Calculated properties

Task: estimate the DFT (r2SCAN) result for orthorhombic GaCoSe₃ in Pnma, orthorhombic.
Answer: occupation n_3d per Co atom 7.7, DOS-weighted average of E − E_VBM over occupied Co 3d states -1.40 eV, occupation n_4s per Ga atom 1.1, DOS-weighted average of E − E_VBM over occupied Ga 4s states -7.22 eV, occupation n_4p per Ga atom 1.7 and occupation n_4p per Se atom 4.4